DFT results

Fe3Si4 (space group C2/m), (001) facet, 8.9 Å thin film
functional: SevenNet-l3i5 (machine-learned potential)
E_surf: 2.21 J/m2

calcium tin oxide (space group Cmcm), (110) facet, 12.0 Å thin film
functional: r2SCAN
E_surf: 1.70 J/m2

VWGe4 (space group C2/m), (110) surface, 9.1 Å film
functional: PBEsol
E_surf: 1.84 J/m2

high-pressure orthorhombic iron tetraphosphide, (010) facet, 10.1 Å thin film
functional: r2SCAN+rVV10
E_surf: 2.12 J/m2

Ti3W4 (space group R-3m), (0001) facet, 19.0 Å thin film
functional: HSE12s
remark: doubtful: it includes the strain energy of another functional's geometry
E_surf: 3.48 J/m2

zinc(II) selenide (space group P42/mnm), (110) facet, 12.1 Å thin film
functional: r2SCAN
remark: doubtful: the cell's symmetry or starting geometry may have kept it from a lower structure
E_surf: 1.24 J/m2
experiment: ZnSe (F-43m): surface energy = 0.6 J/m² ((110) face, fracture energy, fracture experiments)

KLiTe2Zn (space group I-4m2), (100) facet, 4.3 Å thin film
functional: r2SCAN
E_surf: 0.27 J/m2

Ni8Pt (space group I4/mmm), (100) facet, 11.2 Å thin film
functional: HSE06
remark: doubtful: it includes the strain energy of another functional's geometry
E_surf: 1.46 J/m2